DFT results

compound & case & method & remark & total energy relative to the wurtzite structure [meV per formula unit] \\
\hline
GaN, layered hexagonal, buckling suppressed by constraint, cation-site dopants Be (25%) and Sn (25%) & cell and ions relaxed to zero stress, single Ga$_{24}$Be$_{12}$Sn$_{12}$N$_{48}$ SQS cell & HSE06 on r2SCAN+rVV10 geometries & not checked against measurements & 353.8 \\
zinc-blende Al$_{0.67}$Sc$_{0.33}$N co-doped with 8.33% Ti on the cation sublattice and 8.33% C on the anion sublattice & cell and ions relaxed to zero stress, single Al$_{28}$Sc$_{16}$Ti$_4$C$_4$N$_{44}$ SQS cell & DFT-PBEsol & not checked against measurements & 126.6 \\
GaN, layered hexagonal, buckling suppressed by constraint, cation-site dopants Sr (12.5%) and Sn (12.5%) & cell and ions relaxed to zero stress, single Ga$_{36}$Sr$_6$Sn$_6$N$_{48}$ SQS cell & HSE06 on r2SCAN+rVV10 geometries & not checked against measurements & 390.5 \\
AlN, layered hexagonal, buckling suppressed by constraint, cation-site dopants Sr (4.17%) and Ti (4.17%) & cell and ions relaxed to zero stress, single Al$_{44}$Sr$_2$Ti$_2$N$_{48}$ SQS cell & DFT-PBEsol & not checked against measurements & 196.6 \\